First-principles data

* TlBiSe2 in P-3m1: HSE06 with spin-orbit coupling band gap by HSE06 with spin-orbit coupling 0.14 eV, inversion energy by HSE06 (negative if inverted) -0.16 eV, topological band gap by HSE06 0.14 eV
* Pt4CuInBi3 in P-6m2: r2SCAN density 14.14 g/cm³, cohesive energy 4.24 eV/atom, states at Fermi level 0.40 per eV per atom